Computed values

Ga3Al3As4Sb2 [P3m1] / PET-OMAD-S (machine-learned potential) / elastic stiffness constant C44 30.15 GPa / Poisson's ratio from the Hill-averaged bulk and shear moduli 0.262 / calculated Vickers hardness (empirical relation) 4.976 GPa / longitudinal sound velocity vl (polycrystalline) 4.691 km s⁻¹ / polycrystalline shear wave velocity 2.665 km s⁻¹ / Debye temperature derived from elastic moduli 302.2 K
Mn2Cu9Sb [P4/mmm] / SevenNet-0 (machine-learned potential) / elastic stiffness constant C44 33.74 GPa / Poisson's ratio from the Hill-averaged bulk and shear moduli 0.377 / longitudinal sound velocity vl (polycrystalline) 3.994 km s⁻¹ / polycrystalline shear wave velocity 1.775 km s⁻¹ / Debye temperature derived from elastic moduli 252.4 K
In2Al3AsP4 [R3m] / PET-MAD-S 1.6 (machine-learned potential) / elastic stiffness constant C44 33.09 GPa / Poisson's ratio from the Hill-averaged bulk and shear moduli 0.277 / calculated Vickers hardness (empirical relation) 5.595 GPa / longitudinal sound velocity vl (polycrystalline) 5.711 km s⁻¹ / polycrystalline shear wave velocity 3.174 km s⁻¹ / Debye temperature derived from elastic moduli 370.1 K
NaNbO2 [P-6m2] / MACE-MPA-0 (machine-learned potential) / elastic stiffness constant C44 23.15 GPa / Poisson's ratio from the Hill-averaged bulk and shear moduli 0.310 / longitudinal sound velocity vl (polycrystalline) 6.495 km s⁻¹ / polycrystalline shear wave velocity 3.406 km s⁻¹ / Debye temperature derived from elastic moduli 499.3 K
ZnTiN2 [I4_1/amd] / PET-MAD-S 1.6 (machine-learned potential) / elastic stiffness constant C44 136.1 GPa / Poisson's ratio from the Hill-averaged bulk and shear moduli 0.264 / longitudinal sound velocity vl (polycrystalline) 7.716 km s⁻¹ / polycrystalline shear wave velocity 4.372 km s⁻¹ / Debye temperature derived from elastic moduli 676.0 K
MgPt5Sn [P4/mmm] / PET-OMat-S (machine-learned potential) / elastic stiffness constant C44 68.87 GPa / Poisson's ratio from the Hill-averaged bulk and shear moduli 0.332 / longitudinal sound velocity vl (polycrystalline) 3.982 km s⁻¹ / polycrystalline shear wave velocity 1.999 km s⁻¹ / Debye temperature derived from elastic moduli 257.5 K
SrLuFe2O5 [P4/mmm] / PET-OMat-S (machine-learned potential) / elastic stiffness constant C44 48.13 GPa / Poisson's ratio from the Hill-averaged bulk and shear moduli 0.287 / longitudinal sound velocity vl (polycrystalline) 5.460 km s⁻¹ / polycrystalline shear wave velocity 2.982 km s⁻¹ / Debye temperature derived from elastic moduli 425.6 K
Hf3Zr3FeSb2 [P-62m] / PET-OMat-S (machine-learned potential) / elastic stiffness constant C44 72.10 GPa / Poisson's ratio from the Hill-averaged bulk and shear moduli 0.283 / longitudinal sound velocity vl (polycrystalline) 4.402 km s⁻¹ / polycrystalline shear wave velocity 2.423 km s⁻¹ / Debye temperature derived from elastic moduli 291.2 K
Au5In [P-62m] / SevenNet-l3i5 (machine-learned potential) / elastic stiffness constant C44 3.70 GPa / Poisson's ratio from the Hill-averaged bulk and shear moduli 0.466 / longitudinal sound velocity vl (polycrystalline) 2.778 km s⁻¹ / polycrystalline shear wave velocity 0.700 km s⁻¹ / Debye temperature derived from elastic moduli 89.40 K
Sr2HfNbO6 [P4/mmm] / MACE-MPA-0 (machine-learned potential) / elastic stiffness constant C44 63.29 GPa / Poisson's ratio from the Hill-averaged bulk and shear moduli 0.282 / longitudinal sound velocity vl (polycrystalline) 6.490 km s⁻¹ / polycrystalline shear wave velocity 3.577 km s⁻¹ / Debye temperature derived from elastic moduli 493.2 K
Zr5N4 [I4/m] / MACE-MPA-0 (machine-learned potential) / elastic stiffness constant C44 107.5 GPa / Poisson's ratio from the Hill-averaged bulk and shear moduli 0.259 / longitudinal sound velocity vl (polycrystalline) 7.079 km s⁻¹ / polycrystalline shear wave velocity 4.036 km s⁻¹ / Debye temperature derived from elastic moduli 559.3 K
Y4SeTe2 [R-3m] / MACE-MPA-0 (machine-learned potential) / elastic stiffness constant C44 41.27 GPa / Poisson's ratio from the Hill-averaged bulk and shear moduli 0.267 / longitudinal sound velocity vl (polycrystalline) 4.055 km s⁻¹ / polycrystalline shear wave velocity 2.288 km s⁻¹ / Debye temperature derived from elastic moduli 246.7 K
NbMo4Co [F-43m] / DFT (PBEsol) (remark: not the ground state) / elastic stiffness constant C44 77.78 GPa / maximum local spin moment 1.610 μ_B / Poisson's ratio from the Hill-averaged bulk and shear moduli 0.376 / longitudinal sound velocity vl (polycrystalline) 5.518 km s⁻¹ / polycrystalline shear wave velocity 2.463 km s⁻¹ / Debye temperature derived from elastic moduli 329.2 K
Ta2GaC [R-3m] / SevenNet-0 (machine-learned potential) / elastic stiffness constant C44 54.26 GPa / Poisson's ratio from the Hill-averaged bulk and shear moduli 0.364 / longitudinal sound velocity vl (polycrystalline) 4.387 km s⁻¹ / polycrystalline shear wave velocity 2.030 km s⁻¹ / Debye temperature derived from elastic moduli 278.9 K
VHfS4 [I-4] / PET-OMat-S (machine-learned potential) / elastic stiffness constant C44 7.15 GPa / Poisson's ratio from the Hill-averaged bulk and shear moduli 0.191 / longitudinal sound velocity vl (polycrystalline) 2.206 km s⁻¹ / polycrystalline shear wave velocity 1.363 km s⁻¹ / Debye temperature derived from elastic moduli 147.0 K
IrSi2 [Fm-3m] / BLYP / elastic stiffness constant C44 31.85 GPa / Poisson's ratio from the Hill-averaged bulk and shear moduli 0.421 / longitudinal sound velocity vl (polycrystalline) 4.635 km s⁻¹ / polycrystalline shear wave velocity 1.708 km s⁻¹ / Debye temperature derived from elastic moduli 226.8 K